compound, symmetry, case, theory, remark, result
CuAu5Sn4, I4, "(110) surface, 11.8 Å film", GGA-PBEsol, -, density of electronic states g(E) within roughly 0.2 eV on either side of the Fermi level 0.362 states/eV per atom
Ti3TaIn2C2, P3m1, "(11-20) surface, 4.7 Å film", vdW-DF3-opt1, -, density of electronic states g(E) within roughly 0.2 eV on either side of the Fermi level 0.760 states/eV per atom
triclinic MnS5F, P1, -, rVV10, -, density of electronic states g(E) within roughly 0.2 eV on either side of the Fermi level 0.315 states/eV per atom; spin polarisation near the Fermi level 17.74 %; modulus of rigidity (Hill average) 9.21 GPa; E_Hill 25.14 GPa; maximum atom-resolved spin moment 3.435 Bohr magnetons; Poisson's ratio from the Hill-averaged bulk and shear moduli 0.365
tetragonal Co2ZrGe2(100) surface, I4/mmm, 7.5 Å film, GGA-PBEsol, -, density of electronic states g(E) within roughly 0.2 eV on either side of the Fermi level 1.136 states/eV per atom
A15 tungsten(311) surface, -, 5.1 Å film, r²SCAN+SOC, -, density of electronic states g(E) within roughly 0.2 eV on either side of the Fermi level 0.923 states/eV per atom
trigonal Ta2NbSiC4(11-20) surface, P3m1, 6.6 Å film, GGA-PBEsol, -, density of electronic states g(E) within roughly 0.2 eV on either side of the Fermi level 0.409 states/eV per atom
orthorhombic FeCoPI, Pmm2, "two-dimensional (2D) nanosheet, 3 layers", GGA-PBEsol, -, density of electronic states g(E) within roughly 0.2 eV on either side of the Fermi level 0.626 states/eV per atom
PdTeI, P42/mmc, "(001) surface, 8.4 Å film", GGA-PBEsol, -, density of electronic states g(E) within roughly 0.2 eV on either side of the Fermi level 0.584 states/eV per atom
tetragonal SrCuGaN(100) surface, P4/nmm, 7.5 Å film, r²SCAN, doubtful, density of electronic states g(E) within roughly 0.2 eV on either side of the Fermi level 0.245 states/eV per atom
tetragonal Ta3In, P4/mmm, -, r²SCAN+D3(BJ), -, density of electronic states g(E) within roughly 0.2 eV on either side of the Fermi level 0.524 states/eV per atom; mean magnitude of the group velocity on the Fermi surface 4.027 10⁵ m/s
tetragonal ScMnSi, P4/nmm, -, r²SCAN, -, density of electronic states g(E) within roughly 0.2 eV on either side of the Fermi level 0.436 states/eV per atom; spin polarisation near the Fermi level 1.02 %; maximum atom-resolved spin moment 2.407 Bohr magnetons
tetragonal MgAgCu2(100) surface, I4/mmm, 7.7 Å film, r²SCAN+SOC, doubtful, density of electronic states g(E) within roughly 0.2 eV on either side of the Fermi level 0.294 states/eV per atom
trigonal PdNiAuIn2(11-20) surface, P3m1, 6.5 Å film, vdW-DF-C09, -, density of electronic states g(E) within roughly 0.2 eV on either side of the Fermi level 0.535 states/eV per atom
RuFeSi, Cmcm, "(100) surface, 7.6 Å film", GGA-PBEsol, -, density of electronic states g(E) within roughly 0.2 eV on either side of the Fermi level 0.962 states/eV per atom; spin polarisation near the Fermi level -34.70 %; maximum atom-resolved spin moment 2.393 Bohr magnetons
monoclinic Pt2Ag5, C2/m, -, r²SCAN, -, density of electronic states g(E) within roughly 0.2 eV on either side of the Fermi level 0.296 states/eV per atom
orthorhombic NbPtSi(010) surface, Pnma, 3.8 Å film, r²SCAN+SOC, -, density of electronic states g(E) within roughly 0.2 eV on either side of the Fermi level 0.693 states/eV per atom